DFT results

Si4CGe3 (space group Amm2), -1% uniaxial strain along [010] by revPBE -> near-Fermi-level density of states (DOS, window half-width ≈ 0.2 eV) 0.109 states/eV per atom
TaMo₃N₄ (space group P3̄m1, no. 164) by RPBE (remark: doubtful: it includes the strain energy of another functional's geometry) -> E_f -0.34 eV per atom